First-principles data

compound; case; method; remark; oxygen–oxygen bond length [angstrom]; harmonic wavenumber of the highest localised defect vibration (host immobilised) [cm-1]; ⟨q_Bader⟩ of those O atoms [e]
interstitial O in amorphous InGaZnO4 (cooled at 270 K/ps); charge 0, as a peroxide ion, with O bonded to Zn at 2.00 Å, In at 2.09 Å, and O bonded to In at 2.12 Å, Zn at 2.27 Å, Zn at 2.32 Å; r²SCAN; "a learned potential made the glass; the holes would rather be in the valence band"; 1.474; 884; -0.69